First-principles data

According to a fit to the RPA's screening (on r2SCAN's bands), YAsO4 (space group Cmcm, orthorhombic) has a range-separation parameter μ of 1.37 Å⁻¹. At the a fit to the RPA's screening (on r2SCAN's bands) level, MgSe (space group P-43m, cubic) shows a range-separation parameter μ of 1.11 Å⁻¹. At the a fit to the RPA's screening (on r2SCAN's bands) level, ZnAl2Se4 (space group Imma, orthorhombic) shows a range-separation parameter μ of 1.24 Å⁻¹. According to a fit to the RPA's screening (on r2SCAN's bands), In2Se3 (space group R3m, rhombohedral) has a range-separation parameter μ of 1.18 Å⁻¹.